Relaxed structures from a DFT study of Cu substituting for Al at the coincidence interface of RuAl(110) with O-terminated α-quartz SiO2(0001)

They can include metastable forms and reference structures, such as a clean host or a free molecule. Learned potentials proposed many of the starting structures, and made any amorphous part.

A slab (Al65CuO72Ru66Si30, net moment 2 μB), relaxed in r2SCAN with the first 38 atoms held:
234
Lattice="0 8.4365 0 -14.9137 0 0 0 0 36.77" pbc="T T F"
Si -7.204 1.386 15.148
Si -12.244 1.448 15.185
Si -4.684 5.603 15.159
Si -9.737 5.685 15.162
Si -14.626 5.866 15.25
Si -2.287 1.564 15.309
O -5.94 1.934 15.997
O -3.353 5.96 16.013
O -13.342 0.714 16.137
O -10.944 1.733 16.104
O -10.786 4.905 16.141
O -5.75 5.009 16.231
O -13.321 6.007 16.181
O -8.534 6.11 16.173
O -8.107 0.61 16.287
O -1.005 1.626 16.315
O -3.445 1.168 16.419
O -0.766 5.387 16.441
Al -2.356 5.418 17.439
Al -5.171 1.172 17.478
Al -14.395 1.254 17.497
Ru -10.044 3.383 17.598
Ru -6.549 3.363 17.613
Al -11.093 0.989 17.743
Al -8.234 5.227 17.739
Al -11.251 5.661 17.727
Ru -9.485 7.542 17.656
Ru -12.856 7.611 17.681
Ru -3.693 7.573 17.708
Al -8.305 1.555 17.815
Ru -0.801 3.388 17.809
Al -14.129 5.356 17.78
Ru -6.838 7.683 17.772
Al -2.236 1.227 17.909
Ru -3.743 3.349 17.896
Al -5.337 5.646 17.859
Ru -0.823 7.485 17.901
Ru -12.723 3.238 17.984
O -13.851 2.838 6.517
O -3.94 2.79 6.521
O -1.364 6.989 6.505
O -8.907 2.72 6.586
O -11.407 6.956 6.597
O -6.419 6.984 6.592
O -14.807 1.983 7.497
O -4.861 2.014 7.596
O -12.311 6.102 7.625
O -2.321 6.217 7.552
O -9.785 1.904 7.669
O -7.321 6.194 7.673
Si -13.894 3.189 8.094
Si -8.885 3.176 8.137
Si -3.903 3.24 8.073
Si -6.386 7.439 8.143
Si -1.371 7.437 8.058
Si -11.424 7.354 8.165
O -2.025 0.366 8.55
O -9.603 4.503 8.648
O -4.53 4.609 8.582
O -12.162 0.229 8.694
O -7.048 0.357 8.652
O -14.597 4.506 8.655
O -2.671 2.877 9.045
O -12.681 2.799 9.083
O -7.62 2.885 9.101
O -10.179 7.028 9.142
O -5.139 7.108 9.113
O -0.158 7.075 9.059
Si -2.125 1.498 9.686
Si -14.579 5.693 9.74
Si -4.608 5.717 9.747
Si -12.166 1.429 9.769
Si -7.103 1.506 9.776
Si -9.632 5.644 9.784
O -10.678 1.66 10.346
O -13.098 5.897 10.349
O -0.686 1.807 10.356
O -8.163 5.87 10.413
O -3.164 5.987 10.425
O -5.651 1.749 10.45
O -3.145 0.979 10.832
O -8.156 1.052 10.917
O -5.642 5.191 10.875
O -13.168 1.052 10.992
O -10.643 5.183 10.966
O -0.664 5.326 10.961
Si -4.582 1.187 11.531
Si -9.639 1.252 11.516
Si -7.1 5.386 11.538
Si -14.644 1.339 11.579
Si -12.116 5.461 11.561
Si -2.138 5.507 11.582
O -5.074 8.215 12.142
O -0.335 0.001 12.245
O -7.547 3.987 12.211
O -2.606 4.08 12.176
O -10.072 8.299 12.213
O -12.646 4.135 12.306
O -9.653 2.456 12.591
O -12.094 6.667 12.632
O -4.42 2.252 12.74
O -14.619 2.487 12.719
O -7.03 6.534 12.672
O -2.111 6.602 12.781
Si -8.616 3.459 13.312
Si -3.534 3.455 13.337
Si -6.039 7.633 13.307
Si -11.106 7.738 13.321
Si -13.642 3.555 13.438
Si -1.216 7.783 13.425
O -6.902 0.408 13.913
O -11.974 0.524 13.895
O -4.506 4.581 13.928
O -9.375 4.741 13.912
O -14.522 4.74 14.098
O -2.161 0.431 14.164
O -7.92 2.687 14.529
O -5.181 6.995 14.502
O -10.321 7.054 14.541
O -12.827 2.853 14.633
O -2.597 2.951 14.567
O -0.221 7.22 14.566
Ru -12.733 1.353 19.649
Ru -6.72 1.249 19.701
Ru -3.726 5.444 19.715
Ru -9.726 5.491 19.735
Ru -0.83 5.542 19.743
Ru -0.732 1.234 19.795
Ru -9.741 1.26 19.775
Ru -3.821 1.292 19.785
Al -8.245 3.376 19.761
Al -5.325 3.401 19.848
Ru -12.7 5.441 19.76
Ru -6.782 5.498 19.775
Al -11.221 7.583 19.753
Al -5.239 7.586 19.802
Al -14.319 3.423 19.933
Al -11.107 3.402 19.914
Al -2.23 3.353 19.896
Al -14.138 7.593 19.856
Al -8.261 7.599 19.856
Al -2.346 7.637 19.881
Al -14.185 1.266 21.916
Al -11.239 1.279 21.889
Al -8.217 1.251 21.869
Al -5.289 1.275 21.909
Al -2.28 1.258 21.895
Ru -12.714 3.381 21.932
Ru -9.697 3.366 21.939
Ru -6.774 3.383 21.898
Ru -3.776 3.369 21.924
Al -14.218 5.491 21.895
Al -11.205 5.477 21.898
Al -8.263 5.503 21.892
Al -5.244 5.477 21.87
Al -2.287 5.492 21.914
Ru -12.691 7.592 21.896
Ru -9.749 7.603 21.908
Ru -6.741 7.588 21.92
Ru -3.79 7.596 21.924
Ru -0.779 7.594 21.915
Ru -0.798 3.374 21.979
Ru -12.715 1.247 24.026
Ru -9.725 1.28 24.013
Ru -6.761 1.266 24.015
Ru -3.769 1.264 24.012
Ru -0.788 1.264 24.017
Al -11.236 3.376 24.025
Al -8.218 3.377 24.039
Al -5.279 3.371 24.021
Ru -12.722 5.502 24.02
Ru -9.726 5.469 24.026
Ru -6.752 5.484 23.992
Ru -3.777 5.487 24.007
Ru -0.784 5.485 24.019
Al -14.215 7.593 24.018
Al -11.21 7.592 24.025
Al -8.266 7.592 24.029
Al -5.263 7.596 24.036
Al -2.266 7.59 24.028
Al -14.176 3.374 24.059
Al -2.297 3.376 24.056
Al -11.217 1.265 26.041
Al -11.225 5.484 26.04
Al -8.231 1.23 26.087
Al -14.225 1.297 26.092
Al -5.264 1.268 26.105
Al -2.273 1.26 26.109
Ru -3.799 3.373 26.13
Al -14.225 5.454 26.104
Al -8.221 5.515 26.086
Al -5.281 5.478 26.076
Al -2.27 5.489 26.111
Ru -6.754 7.595 26.135
Ru -3.749 7.592 26.124
Ru -9.68 3.374 26.242
Ru -6.815 3.369 26.19
Ru -0.782 3.376 26.151
Ru -12.768 7.594 26.243
Ru -9.824 7.59 26.245
Ru -0.715 7.592 26.195
Ru -12.622 3.374 26.253
Ru -9.764 1.198 28.141
Ru -12.673 1.34 28.142
Al -2.303 3.39 28.145
Ru -12.666 5.414 28.145
Ru -9.771 5.555 28.147
Al -14.308 3.379 28.242
Al -5.291 3.383 28.219
Ru -6.739 5.463 28.234
Ru -3.816 5.479 28.211
Al -8.14 7.586 28.226
Al -5.247 7.579 28.178
Al -2.264 7.579 28.172
Ru -0.785 1.245 28.269
Ru -6.755 1.283 28.256
Ru -3.769 1.265 28.286
Ru -0.796 5.503 28.302
Ru -8.372 3.394 28.438
Ru -14.058 7.592 28.45
Ru -10.953 3.378 28.486
Ru -11.484 7.594 28.481
Al -5.282 1.211 30.138
Al -2.266 1.304 30.149
Al -2.439 5.455 30.131
Al -14.105 1.168 30.171
Al -8.332 1.363 30.167
Ru -12.755 3.373 30.215
Al -8.253 5.441 30.153
Cu -5.219 5.543 30.204
Al -14.101 5.572 30.165
Ru -9.681 7.597 30.211
Al -11.216 1.268 30.268
Al -11.206 5.481 30.274

A slab (Al65CuO72Ru66Si30, net moment 2 μB), relaxed in r2SCAN with the first 38 atoms held:
234
Lattice="0 8.4365 0 -14.9137 0 0 0 0 36.77" pbc="T T F"
Si -7.204 1.386 15.148
Si -12.244 1.448 15.185
Si -4.684 5.603 15.159
Si -9.737 5.685 15.162
Si -14.626 5.866 15.25
Si -2.287 1.564 15.309
O -5.94 1.934 15.997
O -3.353 5.96 16.013
O -13.342 0.714 16.137
O -10.944 1.733 16.104
O -10.786 4.905 16.141
O -5.75 5.009 16.231
O -13.321 6.007 16.181
O -8.534 6.11 16.173
O -8.107 0.61 16.287
O -1.005 1.626 16.315
O -3.445 1.168 16.419
O -0.766 5.387 16.441
Al -2.356 5.418 17.439
Al -5.171 1.172 17.478
Al -14.395 1.254 17.497
Ru -10.044 3.383 17.598
Ru -6.549 3.363 17.613
Al -11.093 0.989 17.743
Al -8.234 5.227 17.739
Al -11.251 5.661 17.727
Ru -9.485 7.542 17.656
Ru -12.856 7.611 17.681
Ru -3.693 7.573 17.708
Al -8.305 1.555 17.815
Ru -0.801 3.388 17.809
Al -14.129 5.356 17.78
Ru -6.838 7.683 17.772
Al -2.236 1.227 17.909
Ru -3.743 3.349 17.896
Al -5.337 5.646 17.859
Ru -0.823 7.485 17.901
Ru -12.723 3.238 17.984
O -13.851 2.838 6.516
O -3.94 2.79 6.521
O -1.363 6.99 6.505
O -8.907 2.72 6.586
O -11.407 6.955 6.597
O -6.419 6.984 6.592
O -14.808 1.983 7.497
O -4.862 2.013 7.595
O -12.311 6.102 7.625
O -2.321 6.217 7.551
O -9.785 1.904 7.669
O -7.321 6.194 7.673
Si -13.894 3.189 8.094
Si -8.885 3.176 8.137
Si -3.904 3.239 8.073
Si -6.386 7.439 8.143
Si -1.37 7.438 8.057
Si -11.425 7.354 8.165
O -2.025 0.366 8.55
O -9.603 4.503 8.648
O -4.53 4.609 8.582
O -12.162 0.229 8.694
O -7.047 0.356 8.652
O -14.597 4.506 8.655
O -2.671 2.876 9.045
O -12.681 2.799 9.082
O -7.62 2.885 9.101
O -10.179 7.028 9.141
O -5.139 7.108 9.112
O -0.158 7.074 9.058
Si -2.125 1.498 9.686
Si -14.579 5.693 9.74
Si -4.608 5.717 9.746
Si -12.166 1.428 9.769
Si -7.103 1.506 9.776
Si -9.632 5.644 9.784
O -10.678 1.66 10.346
O -13.098 5.897 10.349
O -0.686 1.807 10.356
O -8.163 5.87 10.413
O -3.164 5.987 10.425
O -5.651 1.749 10.45
O -3.145 0.978 10.832
O -8.156 1.052 10.916
O -5.642 5.191 10.875
O -13.168 1.052 10.992
O -10.643 5.183 10.966
O -0.664 5.326 10.96
Si -4.582 1.187 11.531
Si -9.639 1.252 11.516
Si -7.1 5.387 11.538
Si -14.645 1.339 11.579
Si -12.116 5.461 11.561
Si -2.138 5.508 11.582
O -5.074 8.215 12.142
O -0.335 0.001 12.245
O -7.547 3.987 12.211
O -2.606 4.08 12.176
O -10.072 8.299 12.213
O -12.646 4.135 12.306
O -9.653 2.456 12.591
O -12.094 6.667 12.632
O -4.42 2.253 12.74
O -14.619 2.487 12.719
O -7.03 6.534 12.672
O -2.111 6.602 12.781
Si -8.616 3.459 13.312
Si -3.534 3.455 13.337
Si -6.039 7.633 13.307
Si -11.106 7.738 13.321
Si -13.642 3.555 13.438
Si -1.216 7.783 13.425
O -6.902 0.408 13.913
O -11.974 0.524 13.895
O -4.506 4.581 13.928
O -9.375 4.741 13.912
O -14.522 4.74 14.098
O -2.161 0.431 14.164
O -7.92 2.687 14.529
O -5.181 6.995 14.502
O -10.321 7.054 14.541
O -12.827 2.853 14.633
O -2.597 2.951 14.567
O -0.221 7.22 14.565
Ru -12.732 1.353 19.647
Ru -6.721 1.249 19.701
Ru -3.727 5.443 19.716
Ru -9.724 5.491 19.737
Ru -0.83 5.542 19.742
Ru -0.733 1.233 19.794
Ru -9.74 1.26 19.776
Ru -3.823 1.291 19.784
Al -8.244 3.376 19.763
Al -5.326 3.401 19.849
Ru -12.699 5.44 19.759
Ru -6.782 5.498 19.776
Al -11.219 7.583 19.752
Al -5.24 7.585 19.802
Al -14.319 3.422 19.932
Al -11.105 3.402 19.914
Al -2.231 3.353 19.895
Al -14.137 7.593 19.854
Al -8.26 7.599 19.857
Al -2.348 7.636 19.88
Al -14.179 1.266 21.908
Al -11.237 1.279 21.891
Al -8.215 1.25 21.873
Al -5.293 1.276 21.911
Al -2.285 1.258 21.891
Ru -12.713 3.382 21.93
Ru -9.695 3.365 21.942
Ru -6.775 3.384 21.902
Ru -3.78 3.37 21.924
Al -14.216 5.491 21.891
Al -11.202 5.477 21.897
Al -8.259 5.503 21.9
Al -5.249 5.477 21.873
Al -2.292 5.491 21.913
Ru -12.689 7.592 21.893
Ru -9.747 7.603 21.909
Ru -6.742 7.589 21.922
Ru -3.793 7.595 21.924
Ru -0.78 7.593 21.911
Ru -0.798 3.373 21.977
Ru -12.715 1.247 24.023
Ru -9.721 1.281 24.019
Ru -6.763 1.267 24.023
Ru -3.774 1.263 24.003
Ru -0.784 1.265 24
Al -11.236 3.374 24.027
Al -8.217 3.378 24.046
Al -5.28 3.371 24.03
Al -2.301 3.376 24.049
Ru -12.719 5.501 24.015
Ru -9.727 5.469 24.031
Ru -6.747 5.484 24.009
Ru -3.783 5.487 24.015
Ru -0.786 5.484 24.012
Al -14.215 7.593 24.011
Al -11.209 7.594 24.022
Al -8.264 7.591 24.032
Al -5.267 7.597 24.043
Al -2.267 7.59 24.02
Al -14.174 3.374 24.056
Al -11.224 1.265 26.041
Al -11.233 5.483 26.042
Al -8.228 1.236 26.108
Al -14.226 1.295 26.085
Al -5.27 1.27 26.112
Al -2.264 1.259 26.073
Ru -3.795 3.375 26.133
Ru -0.787 3.375 26.14
Al -14.221 5.449 26.083
Al -8.223 5.517 26.092
Al -5.271 5.48 26.114
Al -2.277 5.487 26.104
Ru -6.759 7.596 26.146
Ru -3.745 7.59 26.122
Ru -9.683 3.377 26.249
Ru -6.818 3.374 26.202
Ru -12.77 7.591 26.233
Ru -9.828 7.592 26.245
Ru -0.718 7.588 26.183
Ru -12.627 3.371 26.253
Ru -9.788 1.197 28.145
Ru -12.691 5.415 28.142
Ru -9.78 5.557 28.14
Al -5.236 7.608 28.141
Ru -0.801 1.239 28.228
Ru -12.683 1.339 28.151
Ru -3.723 1.26 28.211
Al -14.316 3.366 28.235
Al -5.276 3.362 28.183
Al -2.29 3.361 28.184
Al -8.148 7.598 28.236
Al -2.25 7.599 28.207
Ru -6.743 1.283 28.305
Ru -6.755 5.468 28.275
Ru -3.769 5.484 28.288
Ru -0.783 5.503 28.251
Ru -14.074 7.613 28.429
Ru -10.961 3.379 28.495
Ru -8.388 3.372 28.456
Ru -11.492 7.593 28.469
Al -5.097 1.231 30.134
Al -2.25 5.434 30.137
Al -14.21 1.236 30.152
Cu -2.311 1.327 30.203
Al -8.357 1.367 30.169
Ru -12.761 3.375 30.213
Al -8.357 5.376 30.171
Al -5.27 5.529 30.152
Al -14.128 5.56 30.164
Ru -9.69 7.594 30.214
Al -11.251 1.242 30.274
Al -11.242 5.505 30.268
